Calculated properties

| compound | symmetry | case | theory | remark | result |
|---|---|---|---|---|---|
| gas-phase dissociative electron attachment e⁻ + ZrCl2(NMe2)2 → ZrCl2(NMe2)⁻ + NMe2 | - | - | ωB97M-V//ωB97X-D3(BJ) | not checked against measurements | thermochemical onset at 0 K 2.95 eV |
| 3R-MoS2 | R3m | Sn on S's site, on the 3a site with 3 Mo neighbours at a mean 2.40 Å | r2SCAN+rVV10 | - | Bader charge of the Sn atom in charge state -1 0.47 e; Bader charge of the Sn atom in charge state -2 0.39 e |
| elementary step Al(N(CH3)2)3* + TiI4* → Al(N(CH3)2)3I* + TiI3* over Al3Ti(110) with Al termination | - | - | rev-vdW-DF2 | this method missed its lab check; close to its periodic image, so may depend on the cell's size; only an estimate, as no saddle converged | activation barrier with respect to the separately adsorbed reactants 1.06 eV |
| the reaction CH3CH(CH3)NCH* → CH3CH(CH3)N* + CH* on Al/Ni-terminated NiAl(110) | - | - | r2SCAN+rVV10//rev-vdW-DF2 | not checked against measurements | ΔE of reaction with adsorbates at infinite separation -0.22 eV |
| electron-impact ion-pair formation from gas-phase RuBr2(CO)4 giving RuBr(CO)4⁺ and Br⁻ | - | - | B2GP-PLYP-D3(BJ)//ωB97X-D3(BJ) | not checked against measurements | thermochemical onset at 0 K 7.04 eV |
| monoclinic hafnia | - | Hf-site Ni, net spin 2 μB at charge 0 and 1 μB at charge -1 | r2SCAN + one-dimensional multiphonon theory with HSE06 coupling | the spin is unsure; the host also self-traps holes; from an extrapolated curve; near or past the s-wave limit, so it only shows fast capture; such values missed their lab check badly, and real capture can be far faster | direct multiphonon hole capture cross-section at 300 K, charge state -1 2.9e-14 cm² |
| fourth intermediate in the aqueous cleavage of the Ge-O bond of Ge(OH)2F-OSiH3 (a cluster model of SiGe's oxide) by HF with H3O⁺ | - | 3 further explicit waters, etchant at 1 mol/L, its parts already together, associative path; at this point: adduct | ωB97M-V/SMD//B3LYP-D4 | - | Ge-O WBO (bond to leaving group) 0.46; IAO atomic charge at the Ge centre 1.80 e; IAO charge on the leaving O -0.83 e |
| gas-phase ion-pair process e⁻ + Se(NCO)2 → Se(NCO)⁺ + NCO⁻ + e⁻ | - | - | PBE0-D3(BJ)//ωB97X-D3(BJ) | not checked against measurements | thermochemical onset at 0 K 8.05 eV |